DFT results

Crystal; Symmetry; Functional; Result
calcium carbide; P4₂/mnm, No. 136; evGW@r2SCAN; calculated band gap Eg 5.0 eV
Ga₃AlN₃As; P3m1, No. 156; DFT-PBEsol; heat of formation -0.4 eV/atom